Task: estimate the r²SCAN+rVV10 result for Ge-substituted ZrO₂ (monoclinic, P21/c) with a Ge cation fraction of 6.25% (in-plane lattice fixed to the polar phase's (111) plane at +2% biaxial strain, most stable orientation of this phase, one Zr₃₀Ge₂O₆₄ special quasirandom structure) (remark: not checked against measurements).
Answer: average clamped static dielectric constant 21.1, out-of-plane static permittivity at fixed strain, long axis about 55° and twofold axis about 55° from the film normal, with the normal inside the obtuse monoclinic angle 21.6, tr(ε∞)/3 5.00, lowest principal low-frequency permittivity at constant strain, electronic plus ionic 17.7, intermediate principal low-frequency dielectric constant at constant strain, ionic plus electronic 22.3 and ε_max^S (static, largest principal value) 23.4

Q: What does r²SCAN+rVV10 give for ZrO₂ with the monoclinic P21/c structure, Fe acceptors on 18.8% of the cation sublattice, O-site vacancies (4.69%) providing charge compensation (no applied stress, one SQS realization with cell contents Zr₂₆Fe₆O₆₁) (remark: an electronic state is unsure)?
A: The average clamped static dielectric constant is 19.9, the lowest principal low-frequency permittivity at constant strain, electronic plus ionic is 17.3, the intermediate principal low-frequency dielectric constant at constant strain, ionic plus electronic is 21.0 and the ε_max^S (static, largest principal value) is 21.5.

Task: estimate the PBEsol result for aluminum–gadolinium co-doped tetragonal Hf₀.₅Zr₀.₅O₂ (P42/nmc), on 6.25% and 6.25% of cation sites respectively, with 3.12% of O sites vacant as compensation (no applied stress, one SQS realization with cell contents Hf₁₄Zr₁₄Al₂Gd₂O₆₂) (remark: the same calculation in r2SCAN+rVV10 missed its lab check; the tetragonal cell is distorted, and is tetragonal only on average).
Answer: average clamped static dielectric constant 28.7, lowest principal low-frequency permittivity at constant strain, electronic plus ionic 25.4, intermediate principal low-frequency dielectric constant at constant strain, ionic plus electronic 28.2 and ε_max^S (static, largest principal value) 32.5

Q: What does r²SCAN+rVV10 with PBEsol's Born charges and ε∞ give for rutile TiO2 with 1 La for Ti and 1 Sb for Ti in 8 formula units (lowest arrangement found, stress-free, space group C2, the ideal rutile cell's axes a ≤ b, single domain at 0 K and fixed strain) (remark: this method missed its lab check; the rutile cell is partly reconstructed; functionals give different forms of the rutile cell; the cell is polar, so this may be a frozen ferroelectric's response; undoped rutile TiO2 comes out much too soft)?
A: The isotropic average of the static dielectric tensor is 37.3, the εs along a is 30.3, the static dielectric tensor component εbb is 30.3 and the static dielectric constant along c is 51.5.

Task: estimate the PBEsol result for tetragonal (P42/nmc) HfO2 with uncompensated vacancies on 1.56% of the O sites (stress-free, Hf32O63 cell) (remark: the same calculation in r2SCAN+rVV10 missed its lab check; functionals disagree widely).
Answer: average clamped static dielectric constant 85.4, lowest principal low-frequency permittivity at constant strain, electronic plus ionic 18.1, intermediate principal low-frequency dielectric constant at constant strain, ionic plus electronic 115.4 and ε_max^S (static, largest principal value) 122.8

Task: estimate the PBEsol result for P21/c HfO₂ co-doped with 6.25% La and 3.12% Ce on the cation sublattice, charge-compensated by vacancies on 1.56% of O sites (no applied stress, one SQS realization with cell contents Hf₂₉La₂CeO₆₃).
Answer: average clamped static dielectric constant 19.9, lowest principal low-frequency permittivity at constant strain, electronic plus ionic 16.8, intermediate principal low-frequency dielectric constant at constant strain, ionic plus electronic 20.7 and ε_max^S (static, largest principal value) 22.1

Task: estimate the PBEsol result for P42/nmc ZrO₂ containing 3.12% uncompensated V_O per O site (epitaxially constrained to the polar phase's 0% biaxially strained (111) plane, in its own most stable orientation, Zr₃₂O₆₂ cell) (remark: the same calculation in r2SCAN+rVV10 missed its lab check).
Answer: average clamped static dielectric constant 51.4, strain-clamped static relative permittivity normal to the film, c axis at about 55° to the normal 53.6, lowest principal low-frequency permittivity at constant strain, electronic plus ionic 19.9, intermediate principal low-frequency dielectric constant at constant strain, ionic plus electronic 62.0 and ε_max^S (static, largest principal value) 72.3

Q: What does r2SCAN give for magnesium-doped Hf₀.₅Zr₀.₅O₂ in the polar Pca2_1 phase, Mg on 3.12% of cation sites with compensating V_O on 1.56% of O sites ((001) film, equibiaxial strain +1%, one SQS realization, cell contents Zr₁₆Hf₁₅MgO₆₃) (remark: not checked against measurements)?
A: The average clamped static dielectric constant is 24.7, the clamped out-of-plane dielectric constant of the film (static) is 26.1, the tr(ε∞)/3 is 4.79, the static dielectric tensor component ε11 at fixed strain, with 1 along the long axis a is 20.8, the static dielectric tensor component ε22 at constant strain is 27.0 and the static dielectric constant along the polar c axis at fixed strain is 26.1.

Q: What does LDA give for SrTiO₃ with the perovskite structure ((110) film at +0.5% biaxial strain, space group Cc, pseudocubic axes a ≤ b, single domain at 0 K and fixed strain) (remark: the same calculation in r2SCAN+rVV10 missed its lab check; a very soft mode makes the permittivity uncertain normal to the film; functionals disagree over twofold along one direction; functionals disagree on how polar it is; the cell is polar, so this may be a frozen ferroelectric's response; its symmetry isn't settled; omits the quantum motion that keeps real SrTiO3 non-polar)?
A: The isotropic average of the static dielectric tensor is 3100, the total (electronic + ionic) out-of-plane dielectric constant is 4460, the εs along a is 3430, the static dielectric tensor component εbb is 3510 and the static dielectric constant along c is 2370.

Q: What does HSE06 give for orthorhombic (oIII, Pca2_1) HfO₂ with 4.69% of its oxygen sites left vacant without charge compensation (unstrained Hf₃₂O₆₁ supercell) (remark: not checked against measurements)?
A: The average clamped static dielectric constant is 21.1, the tr(ε∞)/3 is 4.94, the static dielectric tensor component ε11 at fixed strain, with 1 along the long axis a is 19.0, the static dielectric tensor component ε22 at constant strain is 22.8 and the static dielectric constant along the polar c axis at fixed strain is 21.5.

Task: estimate the r²SCAN+rVV10 result for polar orthorhombic (Pca21) ZrO2 with Sn on 6.25% of the cation sites and uncompensated vacancies on 3.12% of the O sites (stress-free, one quasi-random Zr30Sn2O62 cell) (remark: not checked against measurements).
Answer: average clamped static dielectric constant 26.0, tr(ε∞)/3 5.23, static dielectric tensor component ε11 at fixed strain, with 1 along the long axis a 22.2, static dielectric tensor component ε22 at constant strain 27.4 and static dielectric constant along the polar c axis at fixed strain 28.5

Task: estimate the LDA result for polar orthorhombic (Pca21) ZrO₂ with Lu on 12.5% of the cation sites and Ta on 12.5% of the cation sites (no applied stress, one SQS realization with cell contents Zr₂₄Lu₄Ta₄O₆₄).
Answer: average clamped static dielectric constant 24.5, static dielectric tensor component ε11 at fixed strain, with 1 along the long axis a 21.6, static dielectric tensor component ε22 at constant strain 27.1 and static dielectric constant along the polar c axis at fixed strain 24.9